r2SCAN predicts that a (001)-oriented tetragonal Ir2Ga surface [P4/mmm] has a surface energy of 1.64 J m⁻².
r2SCAN gives a (10-2)-oriented monoclinic LiNiSn surface [P21/m] (spin polarization neglected) a surface energy of 0.84 J m⁻².
r2SCAN predicts that the (0001) surface of NiZr2N2Se2 [R-3m] has a surface energy of 0.90 J m⁻².
r2SCAN gives a (111)-oriented cubic Sc2RuAl surface [Fm-3m] a surface energy of 1.57 J m⁻².